Computed values

Within DFT (r2SCAN), monoclinic Cu3Ga2 (space group C2/m) is found to have an optical absorption per unit volume of a small spherical particle in water between 400 and 700 nm of 15 μm²/μm³ and an optical absorption per unit volume of a small spherical particle in water between 700 and 1350 nm of 2.8 μm²/μm³. Within r²SCAN+rVV10, Na2Ag2CaBr6 (space group C2/m) is found to have a me* of 0.32 m0. Ca2YMoO6 (space group P21/c) was studied in r²SCAN+U shifted to the HSE06 gap, where its n∞ equals 2.16, its optical permittivity ε_opt equals 4.66, its n(589 nm) equals 2.12, its Δn(λ → ∞) equals 0.077, its birefringence Δn at 589 nm equals 0.115 and its direct-transition absorption onset at α = 1 × 10⁴ cm⁻¹ equals 1.85 eV. Cu3(TeO3)2Br2 (space group C2/m) was studied in r²SCAN+rVV10, where its in-plane electron effective mass equals 1.3 m0, its density of states effective mass for electrons equals 2.0 m0, its NC (300 K) equals 7.3e+19 cm^-3, its gap to the next-higher conduction band in the same spin channel equals 0.07 eV, its mh* equals 2.3 m0 and its intralayer hole effective mass equals 1.7 m0. Mn2(PO4)(P2O7) (space group P-1) was studied in r²SCAN+U, where its hull distance equals 40 meV atom⁻¹ and its theoretical density equals 3.29 g/cm^3. tetragonal Ru2VIn (space group P4/mmm) was studied in DFT (r2SCAN), where its Im ε_inter at ħω = 3 eV equals 33 and its Im ε_inter at ħω = 5 eV equals 10. Li5Co3O8 (space group C2/m) was studied in hybrid DFT (HSE06), where its maximum absolute site-projected moment within Co spheres equals 0.89 Bohr magnetons. Within r²SCAN shifted to the HSE06 gap, monoclinic Cd2MnS3 (space group Cm) is found to have a n∞ of 2.26, an optical permittivity ε_opt of 5.13, a n(589 nm) of 2.40, a Δn(λ → ∞) of 0.024, a birefringence Δn at 589 nm of 0.029 and a direct-transition absorption onset at α = 1 × 10⁴ cm⁻¹ of 2.65 eV.